First-principles data

hydroxylated hexagonal La2O3(0001) (10.0 OH/nm²), surface O atom (bonded to 5 La; 3.3 Å below the adsorbate-free surface's top heavy atom) beside reacted HCOOH (split into CHO2 (on La) and H (on O)), areal coverage of 0.83 per square nanometer; PBEsol ΔSCF on r²SCAN+rVV10 geometries (remark: its lab check passed, but had no case like this; one of several forms of this termination; the surface is metastable, as it has a lower form; the substrate's O line converged slowly; other products may be lower; a little less sure, as it converged slowly); oxygen 1s core-electron binding energy shift (ΔCEBE) from the same level in the substrate: -0.29 eV
bixbyite Y2O3, Cu atom occupying an Y lattice site, charge -2, on the Y site with 6 O at 2.25 to 2.33 Å, atom: O with 1 Cu at 1.90 Å and 3 Y at 2.24 to 2.33 Å, 1.9 Å from the defect; PBEsol ΔSCF on r²SCAN geometries (remark: such values missed their lab check); O 1s BE shift vs. pristine crystal: -0.32 eV
amorphous gallium-zinc oxide (1:2 Ga:Zn), O atom (neighbours Zn at 1.94 Å (which has 5 O), Ga at 1.96 Å (3 O), Zn at 2.02 Å (4 O), Zn at 2.13 Å (4 O); 2.02 Å from the defect) at an O vacancy holding one H (charge -1; as H on metal; the missing O was bonded to 1 Ga and 2 Zn; nearest metals Zn at 1.3 Å, Zn at 2.0 Å, Ga at 2.7 Å, Ga at 3.2 Å and Ga at 3.4 Å); r²SCAN ΔSCF (remark: not checked against measurements; a learned potential made the glass; metals trap two of the electrons, and in HSE06 such forms are almost never as stable as charge +1; without the cell's charged background, about 0.2 eV higher per unit of positive charge); oxygen 1s core-level binding energy minus its mean value in the film without defects: -0.57 eV
amorphous Al2O3 on amorphous InGaZn4O7, O atom (bonded to 3 Al at 1.82 to 1.88 Å and 1 Zn at 2.23 Å; 4.6 Å from the defect's centre; 0.2 Å into the amorphous Al2O3 from the interface) at an O vacancy (charge +2; 2.2 Å into the amorphous InGaZn4O7 from the interface) in a stack; PBEsol ΔSCF on HSE06 geometries (remark: atoms' shifts narrowly missed their lab check; one small model of the interface); O 1s chemical shift relative to the same atom in the absence of the defect: 0.72 eV; initial-state contribution to the O 1s core-level shift relative to the same atom without the defect: 0.85 eV; final-state (screening) contribution to the O 1s binding energy shift relative to the same atom in the defect-free structure: -0.13 eV
amorphous HfO2 on amorphous In3GaZn2O8, O atom (bonded to 1 H at 0.97 Å and 2 Hf at 2.18 to 2.25 Å; bonded to the added H; 1.2 Å into the amorphous HfO2 from the interface) at an O vacancy with added H (charge +3; 0.3 Å into the amorphous HfO2 from the interface) in a stack; HSE06 ΔSCF (remark: atoms' shifts narrowly missed their lab check; one small model of the interface; includes a wider rearrangement of the stack; atoms move off their sites; the passivant doesn't stay bonded at the defect); O 1s core-electron binding energy shift (ΔCEBE), zeroed at the interior average of the amorphous HfO2 film without the defect: 1.84 eV
amorphous indium-gallium oxide (1:5 In:Ga), random atom, defectless; r²SCAN ΔSCF (remark: not checked against measurements; a learned potential made the glass); average O 1s chemical shift from the mean oxygen binding energy in the defect-free film (64 sites): -0.02 eV; O 1s core-level shift (CLS) from the mean O 1s BE of the defect-free film, minimum across 64 sites: -0.88 eV; O 1s BE shift vs. the defect-free film's O mean (highest of 64 sites): 0.95 eV; 1-sigma scatter of the oxygen 1s core-electron binding energy shift (ΔCEBE) across 64 sites: 0.37 eV; average O 1s chemical shift for oxygen bonded to 3 Ga (37 sites, relative to the mean oxygen binding energy in the defect-free film): 0.07 eV; average O 1s binding energy of the 21 sites bonded to 1 In and 2 Ga minus the average for O in the defect-free film: -0.13 eV
SiO2/4H-SiC(11-20), O atom (bonded to 3 Si at 1.79 to 1.84 Å; 0.3 Å from the defect's centre; 1.0 Å into the 4H-SiC from the interface) at a C vacancy (charge +2; 0.8 Å into the 4H-SiC from the interface) in a stack; HSE06 ΔSCF (remark: atoms' shifts narrowly missed their lab check; one small model of the interface; atoms move off their sites); O 1s chemical shift relative to the same atom in the absence of the defect: 2.72 eV
amorphous 1:1:4 indium-gallium-zinc oxide, O atom (neighbours Ga at 1.94 Å (which has 4 O), Ga at 1.97 Å (4 O), Zn at 2.05 Å (4 O), In at 2.28 Å (6 O); 3.81 Å from the defect) at an O vacancy with one H 3.6 Å away (charge -1; as H on metal; the missing O was bonded to 2 In and 2 Zn; the metals nearest to the vacant site are In at 1.8 Å, In at 2.1 Å, Zn at 2.3 Å, Zn at 2.4 Å and In at 3.5 Å); LAK ΔSCF on r²SCAN geometries (remark: not checked against measurements; a learned potential made the glass; it may ionize in a larger cell; metals trap two of the electrons, and in HSE06 such forms are almost never as stable as charge +1; without the cell's charged background, about 0.2 eV higher per unit of positive charge); oxygen 1s core-level binding energy minus its mean value in the film without defects: 0.41 eV
bilayer of a-ZrO2 on top of a-Al2O3, O atom (bonded to 2 Al at 1.79 to 1.98 Å and 1 Zr at 2.04 Å; 4.8 Å from the defect's centre; 0.2 Å into the amorphous Al2O3 from the interface) at an O vacancy (charge 0; 0.9 Å into the amorphous Al2O3 from the interface) in a stack; HSE06 ΔSCF (remark: atoms' shifts narrowly missed their lab check; one small model of the interface; includes a wider rearrangement of the stack; includes this model's interface dipole); O 1s core-electron binding energy shift (ΔCEBE), zeroed at the interior average of the amorphous ZrO2 film without the defect: 0.31 eV
bilayer of a-HfO2 on top of a-SiO2, O atom (bonded to 1 Si at 1.59 Å and 1 Hf at 2.08 Å with an angle of 131°; 2.5 Å from the defect's centre; 0.5 Å into the amorphous SiO2 from the interface) at interstitial H (charge -1; 0.4 Å into the amorphous SiO2 from the interface) in a stack; r²SCAN ΔSCF on HSE06 geometries (remark: atoms' shifts narrowly missed their lab check; one small model of the interface; includes a wider rearrangement of the stack); O 1s chemical shift relative to the same atom in the absence of the defect: -0.15 eV
bilayer of a-HfO2 on top of a-InGa3Zn2O8, O atom (bonded to 1 Si at 1.62 Å, 1 Ga at 2.16 Å and 1 In at 2.18 Å; bonded to the added Si; 2.5 Å into the amorphous InGa3Zn2O8 from the interface) at Si on Ga's site with added H (charge +2; 1.8 Å into the amorphous InGa3Zn2O8 from the interface) in a stack; HSE06 ΔSCF (remark: atoms' shifts narrowly missed their lab check; one small model of the interface; includes a wider rearrangement of the stack); O 1s chemical shift relative to the same atom in the absence of the defect: 1.21 eV
amorphous In-Ga oxide (In:Ga = 1:2), O atom (neighbours Ga at 1.85 Å (which has 4 O), Ga at 1.87 Å (4 O), In at 2.21 Å (5 O); 3.74 Å from the defect) at an O vacancy holding one H (charge +1; as H on metal; the missing O was bonded to 1 In and 2 Ga; nearest metals Ga at 1.8 Å, Ga at 1.9 Å, In at 2.1 Å, Ga at 3.0 Å and Ga at 3.3 Å); LAK ΔSCF on r²SCAN geometries (remark: not checked against measurements; a learned potential made the glass; without the cell's charged background, about 0.2 eV higher per unit of positive charge); oxygen 1s core-level binding energy minus its mean value in the film without defects: 0.39 eV
bare Ti(0001), O atom (in CO; bonded to C, and to 3 Ti of the surface) of the adsorbed product of the step CoCp(CO)2 → Co(C5H5)(CO)* + CO*, coverage 0.84 per nm²; r²SCAN ΔSCF on r²SCAN+rVV10 geometries (remark: not checked against measurements; the product may have lower forms); ΔE_B(O 1s) + Φ(adsorbate-free surface), relative to gaseous (C5H5)Co(CO)2, O bonded to C: -2.08 eV; initial-state part of the O 1s shift (relative to O bonded to C in gaseous CoCp(CO)2, after adding the adsorbate-free surface's work function): 0.94 eV; final-state (screening) part of the O 1s shift (relative to O bonded to C in gaseous CoCp(CO)2, after adding the adsorbate-free surface's work function): -3.02 eV
amorphous 1:3:6 indium-gallium-zinc oxide, O atom (neighbours Ga at 1.90 Å (which has 4 O), Zn at 1.97 Å (4 O), Zn at 1.98 Å (4 O), Zn at 2.06 Å (3 O); 2.71 Å from the defect) at an O vacancy holding one H (charge +1; as H on metal; the missing O was bonded to 4 Zn; nearest metals Zn at 2.0 Å, Zn at 2.0 Å, Zn at 2.9 Å, Zn at 2.9 Å and Zn at 3.3 Å); LAK ΔSCF on r²SCAN geometries (remark: not checked against measurements; a learned potential made the glass; without the cell's charged background, about 0.2 eV higher per unit of positive charge); oxygen 1s core-level binding energy minus its mean value in the film without defects: 0.62 eV
amorphous indium-zinc oxide (1:1 In:Zn), O atom (neighbours Zn at 1.99 Å (which has 4 O), Zn at 2.01 Å (3 O), In at 2.10 Å (4 O), Zn at 2.32 Å (4 O); 2.94 Å from the defect) at interstitial H (charge -1; as H on metal; nearest metals Zn at 1.6 Å, In at 2.0 Å, In at 2.7 Å, Zn at 2.7 Å and Zn at 2.8 Å); r²SCAN ΔSCF (remark: not checked against measurements; a learned potential made the glass; usually not the lowest form at this charge; includes a lasting rearrangement of the glass; without the cell's charged background, about 0.2 eV higher per unit of positive charge); oxygen 1s core-level binding energy minus its mean value in the film without defects: 0.17 eV
orthorhombic Hf0.5Zr0.5O2 between W(001) electrodes with 6.0 more O per nm², O atom (bonded to 1 Al at 1.84 Å, 2 Zr at 2.12 to 2.29 Å and 1 W at 2.31 Å; bonded to the added Al; 1.4 Å outside the electrode's outer plane that the polarization points towards) at Al on W's site (0.6 Å outside the electrode's outer plane that the polarization points towards) in a stack; PBEsol ΔSCF on r²SCAN geometries (remark: atoms' shifts narrowly missed their lab check; one small model of the interface; the stack has a lower, rebuilt form; the shift's zero is unsure by a few tenths of an eV); ΔE_B(O 1s) relative to the mean defect-free o-Hf0.5Zr0.5O2 line at 3–5.5 Å from the metal: -0.04 eV; initial-state part of the O 1s shift (relative to the mean line 3 to 5.5 Å from the metal in the orthorhombic Hf0.5Zr0.5O2 without the defect): 0.33 eV; final-state (screening) part of the O 1s shift (relative to the mean line 3 to 5.5 Å from the metal in the orthorhombic Hf0.5Zr0.5O2 without the defect): -0.37 eV
HfO2 film on the Si(001) substrate, O atom (bonded to 3 Hf at 2.06 to 2.14 Å; 1.9 Å from the defect's centre; 6.9 Å into the amorphous HfO2 from the interface) at an O vacancy (charge +2; 6.6 Å into the amorphous HfO2 from the interface) in a stack; HSE06 ΔSCF (remark: atoms' shifts narrowly missed their lab check; one small model of the interface; not converged with the cell's size); O 1s chemical shift relative to the same atom in the absence of the defect: 0.81 eV
bilayer of a-Al2O3 on top of a-InGaZnO4, O atom (bonded to 1 H at 0.96 Å, 1 Zn at 2.20 Å and 1 In at 2.21 Å; bonded to the added H; 4.7 Å into the amorphous InGaZnO4 from the interface) at a Ga vacancy with added 2 H (charge -1; 2.3 Å into the amorphous InGaZnO4 from the interface) in a stack; HSE06 ΔSCF (remark: atoms' shifts narrowly missed their lab check; one small model of the interface; includes a wider rearrangement of the stack; an unsure alignment; the passivant doesn't stay bonded at the defect); O 1s chemical shift relative to the same atom in the absence of the defect: 1.79 eV
Al2O3 (amorphous) on Ga2O3(-201) (β phase), O atom (bonded to 1 H at 0.97 Å and 3 Ga at 1.92 to 2.21 Å; bonded to the added H; 5.8 Å into the β-Ga2O3 from the interface) at an O vacancy with added 2 H (charge +2; 2.4 Å into the β-Ga2O3 from the interface) in a stack; PBEsol ΔSCF on HSE06 geometries (remark: atoms' shifts narrowly missed their lab check; one small model of the interface; the glass has partly ordered); ΔBE of the O 1s level relative to the mean β-Ga2O3 line without the defect: 2.46 eV; initial-state part of the O 1s shift (relative to the mean line inside the β-Ga2O3 without the defect): 1.92 eV; final-state (screening) part of the O 1s shift (relative to the mean line inside the β-Ga2O3 without the defect): 0.54 eV
clean Ru(0001), O atom (bonded to C and Ru; O-C 1.27 Å, O-Ru 2.05 Å) of intact adsorbed Ru(acac)3, areal coverage of 0.63 per square nanometer; RPBE ΔSCF on r²SCAN+rVV10 geometries (remark: not checked against measurements; partly dissociated, with a bond stretched by over 18%; a charge-transfer final state, so the main line may lie higher); XPS chemical shift of O 1s vs. O bonded to 2 H in H2O(g) (adsorbate-free surface work function added): -3.71 eV
SiO2/Si(001) (model 3), O atom (bonded to 2 Si at 1.64 Å with an angle of 129°; 2.5 Å from the defect's centre; 1.8 Å into the Si from the interface) at a regular Si-Si bond with added NH (charge 0; 1.2 Å into the Si from the interface) in a stack; PBEsol ΔSCF on HSE06 geometries (remark: atoms' shifts narrowly missed their lab check; one small model of the interface); O 1s chemical shift relative to the same atom in the absence of the defect: 0.13 eV; initial-state contribution to the O 1s core-level shift relative to the same atom without the defect: 0.13 eV; final-state (screening) contribution to the O 1s binding energy shift relative to the same atom in the defect-free structure: 0.00 eV
amorphous 2:3:1 indium-gallium-zinc oxide, O atom (neighbours Ga at 1.86 Å (which has 4 O), Ga at 1.95 Å (5 O), In at 2.16 Å (4 O); 3.64 Å from the defect) at interstitial H (charge -1; as H on metal; nearest metals In at 1.7 Å, Zn at 2.7 Å, Zn at 2.9 Å, Ga at 3.3 Å and Ga at 3.8 Å); LAK ΔSCF on r²SCAN geometries (remark: not checked against measurements; a learned potential made the glass; usually not the lowest form at this charge; includes a lasting rearrangement of the glass; without the cell's charged background, about 0.2 eV higher per unit of positive charge); oxygen 1s core-level binding energy minus its mean value in the film without defects: 0.34 eV
amorphous indium-gallium oxide (2:1 In:Ga), O atom (neighbours Ga at 1.88 Å (which has 5 O), Ga at 1.98 Å (6 O), In at 2.18 Å (5 O), In at 2.50 Å (4 O); 2.75 Å from the defect) at an O vacancy (charge 0; the missing O was bonded to 4 In; nearest metals In at 1.6 Å, In at 2.2 Å, In at 2.2 Å, In at 2.6 Å and In at 3.6 Å); HSE06 ΔSCF on r²SCAN geometries (remark: not checked against measurements; a learned potential made the glass); oxygen 1s core-level binding energy minus its mean value in the film without defects: -0.09 eV
Hf0.5Zr0.5O2 on SiO2/Si(001), O atom (bonded to 1 Si at 1.65 Å, 1 Hf at 2.14 Å and 1 Zr at 2.25 Å; 2.8 Å from the defect's centre; 0.8 Å into the amorphous SiO2 from the SiO2/Hf0.5Zr0.5O2 interface nearest the channel's lower face) at an O vacancy (charge 0; 0.1 Å into the amorphous SiO2 from the SiO2/Hf0.5Zr0.5O2 interface nearest the channel's lower face) in a stack; HSE06 ΔSCF (remark: atoms' shifts narrowly missed their lab check; one small model of the interface); O 1s core-level shift (CLS) referenced to the mean binding energy within the a-SiO2 on the channel's upper side in the absence of the defect: -0.56 eV